{"compound": "RaSrCdSb₂ (010)", "space_group": "Cmc2₁", "system": "9.4 Å film", "method": "SCAN+rVV10", "electron affinity [eV]": 1.96}
{"compound": "SrAuBi (110)", "space_group": "F4̄3m", "system": "10.0 Å film", "method": "DFT-HSE06", "remark": "doubtful", "electron affinity [eV]": 2.88}
{"compound": "PtOF₂", "system": "Cl dopant on a F site (Cl_F) (2-fold site) in a sheet, 1 in 16", "method": "DFT-PBEsol", "remark": "doubtful: the cell isn't fully relaxed", "electron affinity [eV]": 7.67}
{"compound": "SnSi₂Ge₃ (110)", "space_group": "Cmc2₁", "system": "7.9 Å film, hydrogen-capped", "method": "HSE12s", "remark": "doubtful: this k-mesh is coarse for a metal", "electron affinity [eV]": 3.07}
{"compound": "HfZrS₂Se₂", "space_group": "C2/m", "system": "two-dimensional structure, 1 layer", "method": "HSE03", "electron affinity [eV]": 5.05}
{"compound": "CdSnSb₂", "system": "(110)-oriented slab, about 14 Å thick", "method": "DFT-PBEsol", "electron affinity [eV]": 4.41}
{"compound": "KNa4I5", "space_group": "Immm", "system": "(100) surface, 9.2 Å film", "method": "DFT-r2SCAN", "electron affinity [eV]": 1.85}
{"compound": "InGeS3", "space_group": "C2/m", "system": "sheet, 2 layers", "method": "rVV10", "electron affinity [eV]": 5.25}
{"compound": "TiS (110)", "space_group": "I4₁md", "system": "11.3 Å film", "method": "WC", "electron affinity [eV]": 2.98}
{"compound": "SnGe₃S₂Se₂ (112̄0)", "space_group": "R3m", "system": "7.8 Å film", "method": "HSEsol", "electron affinity [eV]": 3.92}
{"compound": "SrTiN₂ (100)", "space_group": "P4/nmm", "system": "9.6 Å film", "method": "DFT-r2SCAN", "electron affinity [eV]": 1.88}
{"compound": "HgZn₂Se₃ (010)", "space_group": "Cc", "system": "18.5 Å film", "method": "HSE03", "electron affinity [eV]": 4.41}
{"compound": "ZnGeN2", "space_group": "I-42d", "system": "(110) surface, 4.8 Å film", "method": "SOGGA", "electron affinity [eV]": 4.27}
{"compound": "Rh2O3", "space_group": "Pbcn", "system": "(100) surface, 14.5 Å film", "method": "DFT-r2SCAN", "electron affinity [eV]": 4.07}
{"compound": "LaBiO2Se", "space_group": "P21/m", "system": "(010) surface, 6.1 Å film", "method": "mTASK", "electron affinity [eV]": 0.95}
{"compound": "MoTe2", "system": "sheet", "method": "DFT-HSE06", "electron affinity [eV]": 3.78}